DFT results

At the HSE06 on r²SCAN+rVV10 geometries level, γ-InSe (R3m) with Br on 6.25% of the Se sites (1.1×10²¹ cm⁻³) (bulk layered crystal, periodic array of neutral dopants, site beside 3 In (in its layer's upper half, along z), at the undoped r2SCAN+rVV10 lattice, site symmetry 3m, no spin-orbit coupling) (remark: not checked against measurements; another form is close in energy, and other methods may prefer it; unreliable, as the coarse k-mesh may polarize the carriers falsely; its carriers are neither clearly free nor bound) shows a magnetic moment per dopant of 0.87 μB, a magnetic moment on Br of 0.04 μB and a magnetic moment on Br's neighbors of 0.15 μB.